HfS2(P-3m1):As_S 2.08%, 6.2×10²⁰ cm⁻³, layered bulk, neutral dopants in a periodic supercell, undoped r2SCAN+rVV10 lattice parameters, without SOC by r2SCAN on r2SCAN+rVV10 geometries (remark: not checked against measurements) -> shift of the conduction band minimum on doping, referenced to the host atomic cores 0.018 eV, remaining spectral weight at the bottom of the conduction band 99 %, As character of the CBM 0.2 %, exchange splitting of the conduction band minimum (minority minus majority spin) 0.009 eV
F-43m SiGe containing 7.3×10²⁰ cm⁻³ of Mn_Ge defects (3.12% of Ge sites), atomically ordered alloy, neutral dopants on a regular lattice, r2SCAN cell of the dopant-free crystal, SOC off by r2SCAN (remark: not checked against measurements; its carriers are neither clearly free nor bound) -> shift of the conduction band minimum on doping, referenced to the host atomic cores 0.027 eV, remaining spectral weight at the bottom of the conduction band 83 %, Mn character of the CBM 15 %, exchange splitting of the conduction band minimum (minority minus majority spin) -0.159 eV
F-43m SiGe containing 3.7×10²⁰ cm⁻³ of Mn_Si defects (1.56% of Si sites), atomically ordered alloy, neutral dopants on a regular lattice, r2SCAN cell of the dopant-free crystal, SOC off by r2SCAN (remark: not checked against measurements; its carriers are neither clearly free nor bound) -> shift of the conduction band minimum on doping, referenced to the host atomic cores 0.028 eV, remaining spectral weight at the bottom of the conduction band 96 %, Mn character of the CBM 3.3 %, exchange splitting of the conduction band minimum (minority minus majority spin) -0.032 eV
c-BN:Cd (F-43m) with Cd_B on 6.25% of B sites, 5.3×10²¹ cm⁻³, periodically repeated neutral dopants, lattice constants fixed at the undoped r2SCAN values, no SOC by TASK on r2SCAN geometries (remark: not checked against measurements; its carriers are neither clearly free nor bound) -> shift of the conduction band minimum on doping, referenced to the host atomic cores 0.361 eV, remaining spectral weight at the bottom of the conduction band 86 %, Cd character of the CBM 13 %, exchange splitting of the conduction band minimum (minority minus majority spin) 0.017 eV